Calculated properties

1. ordered ZnSe$_{0.875}$S$_{0.125}$ [F$\bar{4}$3m, No. 216]: r²SCAN volume 22.3 Å^3/atom
2. InSCl [F-43m]: r²SCAN+rVV10 volume 24.9 Å^3/atom
3. CsZnP [P$\bar{6}$m2, No. 187]: r²SCAN volume 28.2 Å^3/atom
4. Ti$_{6}$C$_{5}$H [C2/m, No. 12]: r²SCAN volume 10.2 Å^3/atom